formula	system	method	remark	result
bare, unpassivated (100) TiN	surface Ti atom (bonded to 5 N, and to Cl of the adsorbate; 0.1 Å below the adsorbate-free surface's top heavy atom) beside intact adsorbed AlMe2Cl, coverage 0.86 per nm²	PBEsol ΔSCF on r2SCAN+rVV10 geometries	its lab check passed, but had no case like this; its calibration, in a metal, may not carry over	Ti 2p3/2 binding energy (referenced to the Fermi level, calibrated to one measured line) 454.82 eV
H/Si(001)-(2×1) with rebonded SB-type steps	reaction BH3(g) + H* → BH2* + H2(g) (exchange with a surface group; the two bonds swap partners) at a surface Si atom that is rebonded to a step, 4.73 nm² cell	rev-vdW-DF2//r2SCAN+rVV10	not checked against measurements; a higher saddle may lie on the way; other bonds change too; the saddle covers only a later part of the step	reverse barrier from the adsorbed products 0.66 eV